DFT results

| Crystal | Case | Functional | Result |
|---|---|---|---|
| wurtzite AlN co-doped with Ca (16.7% of cation sites) and Zr (16.7% of cation sites) | (0001)-oriented film at -1% biaxial strain, single Al₃₂Ca₈Zr₈N₄₈ special quasirandom structure | r2SCAN+rVV10 | average Z*_Born(N) for directions perpendicular to c -2.75 e; average cc component of the Born effective charge tensor of N -2.86 e |
| wurtzite-type Al₀.₆₇Sc₀.₃₃N doped with calcium on 4.17% of the cation sites and oxygen on 4.17% of the anion sites | fully relaxed, single Al₃₀Sc₁₆Ca₂N₄₆O₂ SQS | r2SCAN+rVV10 | average Z*_Born(N) for directions perpendicular to c -2.77 e; average cc component of the Born effective charge tensor of N -2.93 e; average Z*_Born(O) for directions perpendicular to c -2.30 e; average cc component of the Born effective charge tensor of O -2.54 e |